[r²SCAN+rVV10] VO (#59): ΔH_f = -2.28 eV per atom; vs expt.: VO (face-centred cubic, Fm-3m): formation enthalpy -431.8 kJ/mol (298 K)